hybrid DFT (HSE06) predicts that the (Mg_Zn–v_Zn) defect complex in ZnO (charge -1, spin 1/2, about Cs symmetry, nucleus: Zn with 4 O at 1.96 to 1.99 Å, 3.56 Å from the atom with the most spin, mean of 2 alike) has a quadrupole coupling eQVzz/h of ⁶⁷Zn of 3.53 MHz, a field-gradient asymmetry η of 0.58 and a net spin on the atom (in its Voronoi cell) of -0.001 electrons.

hybrid DFT (HSE06) gives the (N_O–Zn_Ga) defect complex in InGaZnO4 [P2/m] (Ga and Zn ordered in rows, charge +3, spin 1/2, on the O site with 1 Ga and 3 In at a mean 2.15 Å, about C1 symmetry, nucleus: Zn with 4 O at 1.94 to 2.19 Å, 3.01 Å from the atom with the most spin) a quadrupole coupling eQVzz/h of ⁶⁷Zn of 28.1 MHz, a field-gradient asymmetry η of 0.31, a net spin on the atom (in its Voronoi cell) of 0.013 electrons, a net s spin on the atom (in its PAW sphere) of 0.003 electrons, a net p spin on the atom (in its PAW sphere) of 0.006 electrons and a net d spin on the atom (in its PAW sphere) of 0.003 electrons.